Q: What does DD-PBE0 on HSE06 geometries give for a copper atom occupying a zirconium lattice site in m-zirconium(IV) oxide (charge +1, spin 1, about C1 symmetry, nucleus: Zr with 7 O at 2.07 to 2.19 Å, 4.46 Å from the atom with the most spin) (remark: not checked against measurements; a lower, rearranged state exists)?
A: The e²qQ/h (⁹¹Zr) is -43.7 MHz.

Q: What does LAK give for a TaN(001)/a-Al2O3/TaN(001) stack with 4.8 × 10¹⁴ cm⁻² of additional O (interface 1) (remark: one small model of the interface; the same calculation in HSE06 failed its lab check on electron barriers)?
A: The hole barrier height from the Fermi level to the oxide VBM is 3.28 eV.

Q: What does PBE0-D3(BJ)//ωB97X-D3(BJ) give for the gas-phase dissociative electron attachment e⁻ + Nb(OEt)2 → Nb(OEt) + OEt⁻ (remark: not checked against measurements)?
A: The thermochemical onset at 0 K is 3.49 eV.

Task: estimate the LAK result for YRh2Si2 (space group I4/mmm) (remark: not checked against measurements).
Answer: ρ₀λ product along a (constant mean free path approximation) 19.7 ×10⁻¹⁶ Ω m², (ρ₀λ)_c, constant mean free path 11.4 ×10⁻¹⁶ Ω m² and directionally averaged resistivity–mean free path product, constant-λ approximation 15.8 ×10⁻¹⁶ Ω m²

Task: estimate the LAK ΔSCF on r2SCAN geometries result for a Zn atom (with a share of the trapped electrons; neighbours O at 1.89, 2.00 and 2.20 Å; nearest metal Ga at 2.35 Å; 4.73 Å from the defect) at interstitial H (charge -1; as a hydroxyl; nearest metals Zn at 2.4 Å, Zn at 2.4 Å, Zn at 2.4 Å, Ga at 2.9 Å and Zn at 2.9 Å) in amorphous gallium zinc oxide with an atomic Ga:Zn ratio of 1:5 (remark: not checked against measurements; a learned potential made the glass; metals trap two of the electrons, and in HSE06 such forms are almost never as stable as charge +1; without the cell's charged background, about 0.2 eV higher per unit of positive charge).
Answer: core-electron binding energy shift ΔCEBE of Zn 2p from the Zn mean in the defect-free film -0.51 eV

Task: estimate the rev-vdW-DF2 result for the reaction CH2OH* → CH2* + OH* on Hf/N-terminated HfN(100) (remark: not checked against measurements; the program warned about an electronic state).
Answer: ΔEr (each adsorbed species calculated separately) -1.08 eV

Task: estimate the PBEsol on r2SCAN geometries result for an interstitial Cu atom in densified a-SiO2 (charge -1, Fermi level at mid-gap, mean over cells' lowest sites) (remark: not checked against measurements; the glass is a bond-switching model).
Answer: incorporation energy with respect to bulk Cu 3.97 eV and solution energy with a gas-phase Cu atom as reference -0.11 eV

Task: estimate the HSE06+rVV10 on r2SCAN+rVV10 geometries result for one Cd atom on a free-standing h-BN monolayer with a four-atom vacancy (one B atom plus its three nearest neighbors removed) (where it lands, in a periodic sheet of 68 atoms).
Answer: highest occupied molecular orbital (HOMO) energy with respect to the vacuum on the atom's side of the sheet -5.40 eV and LUMO energy relative to the vacuum level on the atom's side -2.20 eV

Task: estimate the r2SCAN+rVV10//rev-vdW-DF2 result for the splitting of adsorbed RhF into rhodium and fluorine adatoms on the (111) face of rhodium already covered with 23.8 boron atoms per square nanometer (1.01 nm² cell) (remark: the same calculation in rev-vdW-DF2 missed its lab check on clean surfaces' barriers; the surface itself rearranges; the layer rearranges into a lower form than its reference; an adsorbed state may be short-lived; the layer has a lower arrangement that the search missed; the saddle has no imaginary mode on a rigid slab; counts from the reactant's rearranged layer; the slab's lower magnetic state isn't used).
Answer: reverse barrier height, Eb,rev, from products at infinite separation on the surface 1.80 eV

Q: What does LAK + Landauer transport give for the C-doped Σ9 (221)[1-10] symmetric tilt grain boundary in fcc Ir (interstitial, 4.51 solute atoms per nm²) (remark: the same calculation in r2SCAN missed its lab check on pure metals' clean boundaries; may not be converged)?
A: The ΔRA relative to the clean boundary is 0.117 fΩ m², the resistance–area product (RA) is 0.792 fΩ m², the ⟨R⟩, average electron reflection probability is 60.4 % and the Landauer–Büttiker conductance per unit area is 0.7624 ×10¹⁵ S/m².

Task: estimate the PBEsol on r2SCAN+rVV10 geometries result for anatase-type TiO2 containing 1 oxygen vacancy and 2 Ti-site Al for every 8 formula units (lowest arrangement found, stress-free, space group P-1, the ideal anatase cell's axes a ≤ b) (remark: not checked against measurements; the anatase cell is partly reconstructed; a lower form of the anatase cell exists).
Answer: average a-axis dynamical effective charge of oxygen -2.50 e, average Z*bb(O) -2.43 e and avg. O Born effective charge (BEC, cc component) -2.46 e

Q: What does HSE06-D3(BJ)//r2SCAN+rVV10 give for the reaction BCl3 → BCl2* + Cl* (dissociative adsorption) on clean α-quartz SiO2(0001) terminated with Si–O–Si bridges (1.44 nm² cell) (remark: one edge is a state of the slab's back)?
A: The calculated energy gap of the unreacted thin slab including surface states is 7.71 eV, the E_HOMO − E_vac of the slab before the reaction step is -9.71 eV, the E_LUMO − E_vac of the slab before reaction is -2.00 eV and the calculated thin-slab Eg at the TS including surface states is 6.50 eV.

Task: estimate the r2SCAN+rVV10 result for one HCl molecule in amorphous SiCN:H dielectric whose H atomic fraction is 39% (represented by Si36N22C28H54) (at one cell's bottleneck, in a ring of 9 Si, 6 C and 3 N atoms, centred 2.03 Å from the nearest atom of the undisturbed glass, closest contact H to C 1.95 Å) (remark: the glass is a bond-switching model; for the intact gas, which may also react with the glass; the top is approximate, as no saddle converged).
Answer: diffusion jump length λ 5.0 Å, largest net host-atom displacement for the hop across the barrier 1.5 Å, activation energy for that single hop out of the shallower well (coarser computational settings) 0.27 eV and diffusion barrier of that individual hop from its more stable site, with coarser settings 0.77 eV

Q: What does LAK on r2SCAN geometries give for an O atom (bonded to 3 Ga; 2.85 Å from the defect) at an O vacancy holding two H (charge 0; as two H on metals; the missing O was bonded to 3 Ga; nearest metals Ga at 1.6 Å, Ga at 2.0 Å, Ga at 2.1 Å, Ga at 3.5 Å and Ga at 3.5 Å) in amorphous Ga-Zn oxide (Ga:Zn = 5:1) (remark: such values missed their lab check; a learned potential made the glass)?
A: The NQCC C_Q for ¹⁷O is 4.97 MHz.

Task: estimate the a mean-field microkinetic model on RPBE//rev-vdW-DF2 (worse than guessing on published processes) result for thermal (plasma-free) ALD of Ru on Ru(10-15), Ru(tmm)(CO)3 + O3 chemistry (doses: 10 Pa for 2 s then 100 Pa for 10 s, with 5 s purges, tmm: trimethylenemethane) (remark: this model missed its lab check; every site acts as a step edge in the model; the precursor already loosens a ligand as it lands; the model has no sink for the precursor's carbon, so any that stays limits growth; saturation is unsure, as dense layers rebuild the surface; etching; that may be false, as this functional puts deposition too far uphill; etching may be this functional's error).
Answer: net Ru deposition per ALD cycle at 300 °C -160 atoms/nm²

Q: What does PBEsol on HSE06 geometries give for a defect pair of a phosphorus atom occupying a carbon lattice site and hydrogen at an interstitial site in 4H-carborundum (4H polytype, charge +1, spin 1/2, on the hexagonal site of C, about Cs symmetry, nucleus: P with 1 H at 1.72 Å and 4 Si at 2.15 to 2.18 Å, part of the defect, 1.72 Å from the atom with the most spin) (remark: this charge is never the stable one; the isotropic part lacks core polarization; in a test radical the isotropic part was over 25% off the all-electron value)?
A: The isotropic ³¹P hyperfine coupling constant is 146 MHz and the ³¹P dipolar HFC A_dip (A∥ = A_iso + 2A_dip) is 20.4 MHz.